Simulation summary

| formula | symmetry | system | functional | remark | E_form [eV] |
|---|---|---|---|---|---|
| Ti3Cu4Ge2 | P31m, No. 157 | neutral antisite germanium on the copper sublattice (12-fold site), vs. pure elements, 27 atoms/cell | GGA-PBEsol | - | 0.15 |
| Sr2Zn3Ga5 | P-4m2 | neutral Ga vacancy (site 4 of 4), 30-atom cell, from the pure elements | GGA-PBEsol | - | 1.22 |
| Sc2Co6B | Fm-3m, No. 225 | neutral antisite cobalt on the scandium sublattice, vs. pure elements, 36 atoms/cell | HSE06 hybrid DFT | doubtful: it includes the strain energy of another functional's geometry | -10.40 |
| Y4Ru3Rh | P4/mmm, No. 123 | neutral rhodium monovacancy, vs. pure elements, 32 atoms/cell | HSE06 hybrid DFT | doubtful: it includes the strain energy of another functional's geometry | 2.11 |
| glaserite-type K3ScV2O8 | - | neutral oxygen monovacancy (2-fold site), vs. pure elements, 42 atoms/cell | AM05 | doubtful: it includes the strain energy of another functional's geometry | 5.38 |
| YbPd2Si2 | I4/mmm, No. 139 | neutral ytterbium monovacancy, vs. pure elements, 25 atoms/cell | MS-B86bl | doubtful: it includes the strain energy of another functional's geometry | 3.74 |
| TaMoSSe3 | P3m1, No. 156 | neutral native tantalum interstitial, vs. pure elements, 48 atoms/cell | PET-OMAD-S (machine-learned potential) | doubtful: it includes the strain energy of another functional's geometry | 0.44 |
| SrHfPd2 | P4/mmm, No. 123 | neutral antisite hafnium on the palladium sublattice, vs. pure elements, 32 atoms/cell | PET-OMAD-S (machine-learned potential) | - | 3.09 |
| Ge4Se3Te | Pm | neutral Se-on-Te antisite, 32-atom cell, from the pure elements | GAM | doubtful: it includes the strain energy of another functional's geometry | -0.69 |
| ZrTi5N6 | P4/mmm, No. 123 | neutral nitrogen monovacancy (site 2 of 4), vs. pure elements, 48 atoms/cell | PET-OMAD-S (machine-learned potential) | - | 2.78 |
| Y3Cu2Ga7 | C2/m, No. 12 | neutral gallium monovacancy (7-fold site), vs. pure elements, 36 atoms/cell | HSE06 hybrid DFT | doubtful: it includes the strain energy of another functional's geometry | 1.68 |
| BaSi6 | Cmcm, No. 63 | neutral interstitial boron, supercell of 28 atoms, under silicon-rich conditions | PET-OMat-S (machine-learned potential) | - | 1.57 |